Simulation summary

Task: estimate the transition-state theory on rev-vdW-DF2//r2SCAN+rVV10 (no better than guessing on published processes) result for the initial uptake of HfCl4 after the inhibitor (dimethylamino)trimethylsilane (100 Pa; a layer with a one-molecule gap in each cell wherever it stays, which leaves NiSi(010) with none) on bare NiSi(010), in the setting Pnma, whose b is the shortest axis versus amorphous SiO2 with 4.1 OH per nm² (P_prec = 10 Pa) (remark: this method missed its lab check on sticking probabilities; first steps on ideal surfaces, not a film's selectivity; one patch of a glass that a learned potential made; the slab has a lower form; this approach missed its lab check on selectivity; uptake on NiSi(010) may be too high; uptake on SiO2 may be too high).
Answer: log10 of the uptake rate on NiSi(010) over that on SiO2 (150 °C) 3.1